1. anatase-phase TiO₂ with 2 Y substituted for Ti and 1 O atom removed in a cell of 24 formula units, lowest arrangement found, stress-free, space group Pm, the ideal anatase cell's axes a ≤ b, single domain at 0 K and fixed strain: r2SCAN+rVV10 with PBEsol's Born charges and ε∞ (remark: this method missed its lab check; seems to include a switch that may be irreversible; the cell is polar, so this may be a frozen ferroelectric's response) dielectric constant along b between fields of ±1 MV/cm 90.4, induced polarization along b at 1 MV/cm (stiffer sense) 4.53 μC/cm2, energy storage density at 1 MV/cm along b, in the stiffer direction 2.23 J/cm³, change in polarization on applying 1 MV/cm along the softer of the ±b directions 11.30 μC/cm2, b-axis energy storage density (ESD) at 1 MV/cm in the softer sense 2.66 J/cm³
2. rocksalt MgO with 2 Al_Mg and 2 N_O per 16 f.u., lowest arrangement found, stress-free, space group Fmmm, pseudocubic axes a ≤ b ≤ c, single domain at 0 K and fixed strain: r2SCAN+rVV10 with PBEsol's Born charges and ε∞ (remark: not checked against measurements; r2SCAN+rVV10 misses the rise in permittivity seen in real (Be,Mg)O films) c-axis large-signal dielectric constant κ for a ±1 MV/cm field swing 12.2, induced polarisation along the c axis at 1 MV/cm 0.99 μC/cm2, stored energy density at 1 MV/cm along the c axis 0.49 J/cm³